Q: What does DFT (r2SCAN) give for Mo2Si3C5 in #160?
A: The formation enthalpy is 0.02 eV atom⁻¹.

Q: What does DFT-PBEsol give for Sc2InSe in R-3m?
A: The orientation-averaged ρλ product is 17.64 10⁻¹⁶ Ω m², the bulk resistivity × MFP, basal plane is 16.53 10⁻¹⁶ Ω m², the product of resistivity and electron mean free path along the c direction is 20.37 10⁻¹⁶ Ω m², the ν (Hill average) is 0.281, the longitudinal wave velocity of the polycrystalline aggregate is 4.844 km/s and the isotropic aggregate V_S is 2.671 km/s.